Simulation summary

Co1 Pd1 Re6 (space group P-6m2)
functional: r2SCAN
electronic density of states at the Fermi level N(E_F): 0.51 per eV per atom